Simulation summary

InAl3P4 [No. 215], oxygen interstitial (O(i)), alloy with an ordered atomic arrangement by HSE06 (remark: this charge state isn't settled) → nearest-neighbor O-P distance (charge state +2) 1.66 Å, nearest-neighbor O-P distance (charge state 0) 1.60 Å, nearest-neighbor O-Al distance (charge state -2) 1.87 Å